formula & symmetry & case & theory & remark & result \\
\hline
gas-phase ion-pair formation e⁻ + Rh(acac) → Rh⁺ + acac⁻ + e⁻ & - & acac: acetylacetonato & CCSD(T)//ωB97X-D3(BJ) & not checked against measurements; a ground state's spin is unsure; an atom's spin-orbit lowering may be too small & 0 K thermochemical threshold energy 8.03 eV \\
diamond-cubic germanium & #227 & Mn_i, at the measured lattice, charge +1, spin 2, about C3v symmetry, nucleus: Ge with 4 Ge at 2.44 to 2.45 Å, 6.32 Å from the atom with the most spin, mean of 6 alike & r2SCAN on HSE06 geometries & - & site spin magnetisation (Voronoi-cell integration) -0.003 electrons \\
amorphous Ga-Zn mixed oxide with a molar Ga-to-Zn ratio of 2:1 & - & O atom (neighbours Ga at 1.86 Å (which has 4 O), Ga at 1.87 Å (4 O), Ga at 1.88 Å (4 O)), defect-free, quenched sample 8 & HSE06 ΔSCF on r2SCAN geometries & not checked against measurements; a learned potential made the glass & oxygen 1s core-level binding energy minus its mean value in the film without defects 0.77 eV \\
initially bare W(110), after adding 14.2 F per nm² & - & one impact of a neutral 25 eV Ar atom, incident along the normal, aimed at a point 0.1 Å from the highest atom, which is F, on a line that passes 0.08 Å from F 1.6 Å above the top and 1.37 Å from W at the top, slab at 0 K, at the moment of the greatest force on the projectile & PBEsol on r2SCAN geometries & not checked against measurements; one trajectory, not a mean & potential energy relative to the slab at rest and the projectile at infinity 10.24 eV \\
gaseous Se(NH2)(NEt2) & - & name: amido(diethylamido)selenium & ωB97M-V//ωB97X-D3(BJ) & - & selenium 4p content of the orbital vacated by vertical electron removal 92 %; root-mean-square radius of the orbital emptied on vertical ionisation 1.5 Å \\
reaction Rh(acac)(cod)* → Rh(CH3C(O)CHC(CH2)O)(cod)* + H* on Rh(100) & - & acac: acetylacetonate, cod: 1,5-cyclooctadiene & rev-vdW-DF2 & - & stretched C-H bond length in the TS geometry (bond breaking) 1.48 Å; absolute value of the transition-state imaginary frequency, frozen slab 636 1/cm; Bader charge on the adsorbate in the transition state (net) -0.50 e; zero-point energy correction to the forward activation energy -0.18 eV \\
pristine TiN (100) facet & - & O atom (bonded to Mo, and to Ti of the surface) of intact adsorbed MoOCl4, coverage 0.86 per nm² & RPBE ΔSCF on r2SCAN+rVV10 geometries & not checked against measurements; partly dissociated, with a bond stretched by over 18%; may be in another magnetic state & BE(O 1s) + Φ(adsorbate-free surface) − BE(O 1s, O bonded to Mo in MoOCl4 gas) -6.99 eV \\
bare NiO(100) & - & etch step CH3F(g) → CH3 (on 1 Ni) + F (on 1 Ni) (CH3F breaking its C-F bond), 1.38 nm² cell & RPBE//r2SCAN+rVV10 & not checked against measurements; no Hubbard U & activation barrier relative to the adsorbed state 1.70 eV; ΔE_TS (relative to the separated reactants) 1.85 eV; backward reaction barrier 1.32 eV; maximum energy climb along the reaction path, from any state to a later one 1.85 eV \\
isolated sodium atom adsorbed on pristine monoclinic ZrO2(-111) & - & - & transition-state theory on rev-vdW-DF2 with r2SCAN+rVV10's prefactor & the same calculation in r2SCAN+rVV10 missed its lab check on barriers & jump rate per path along the easiest diffusion direction at 25 °C 320000 s⁻¹; jump rate per path along the easiest diffusion direction at 100 °C 8.7e+06 s⁻¹; jump rate per path along the easiest diffusion direction at 250 °C 3.8e+08 s⁻¹; jump rate per path along the easiest diffusion direction at 400 °C 3.1e+09 s⁻¹ \\
VOCl3 + HCOOH → VO(HCOO)Cl2 + HCl (gas-phase protonolysis) & - & - & ωB97X-D3(BJ) & - & reaction entropy change ΔS at 298 K and a pressure of 1 bar -24.4 J/(mol K); ZPE correction to ΔH_rxn -11.0 kJ/mol \\
unpassivated (10-10) face of wurtzite ZnO & - & ordered monolayer of the amine C10H6F17N (R-NH2 → RNH2*, R = 1H,1H,2H,2H-perfluorodecyl), 2.98 molecules per nm², 1 per cell & BEEF-vdW on rev-vdW-DF2 geometries & this kind of calculation missed its lab check; such changes were mostly too negative & work function change upon coating (vacuum level shift, no band bending) -0.76 eV \\
AlN(10-10) surface with each top-layer Al capped by one OH and each top-layer N by one H & - & band of the O-H stretch of OH bonded to Al (one mode per cell) at the reacting site after the step O-H* + HfCl4 → O-HfCl3* + HCl, 0.9 nm² cell & DFT (PBEsol) & not checked against measurements; the product may have lower forms & infrared band strength per cell for out-of-plane polarisation 24 km/mol \\
AlSc & #221 & Na diffusion by exchange with a vacancy, on Sc's site, paired with a vacancy of Sc & r2SCAN meta-GGA & - & net atomic charge of Na from Bader analysis, lowest-energy state 0.75 e; local magnetic moment on Na in the most stable configuration 0 μB; ΔV_rel (ground state) -6.6 Å³; shortest Na-Al distance in the lowest-energy state 2.96 Å; shortest Na-Sc distance in the lowest-energy state 3.27 Å \\
α-aluminum oxide & - & Y_Al-La_Al pair, in its lowest form at each charge & r2SCAN meta-GGA & not checked against measurements & Ω_rel at q = 0 30.6 Å³; rate of change of formation energy with (001) in-plane biaxial tensile strain at charge 0 -1048 meV/%; minimum ∂E_form/∂ε over orientations, uniaxial tension along [100] with lateral relaxation, charge state 0 -389 meV/%; strain derivative of the defect formation energy for uniaxial stress along [100] (tensile strain positive), charge state 0, maximum over defect orientations -352 meV/% \\
reaction Ir(C2H4)2(acac)* → Ir(C2H4)(acac)* + C2H4* on Ir(211) precovered with 5.5 H per nm² & - & 1.82 nm² cell, acac: acetylacetonate & optB88-vdW//rev-vdW-DF2 & the same calculation in rev-vdW-DF2 missed its lab check on clean surfaces' barriers; DFT didn't follow the whole path & activation energy from the adsorbed reactant 0.18 eV; TS energy vs. gas-phase reactant -1.80 eV \\
reaction Mo(CH2CHCH2)Cp(CO)2* → Mo(CH2CHCH2)(CO)2* + (Cp)* on Mo(321) precovered with 6.6 CO per nm² & - & 1.67 nm² cell & RPBE//rev-vdW-DF2 & an adsorbate's ring lies on the surface, and has nearly left its metal; the barrier may be far too high, as the path may not begin at the reactant's lowest pose; the path may rise further; only an estimate, as no saddle converged & activation energy from the adsorbed reactant 3.13 eV \\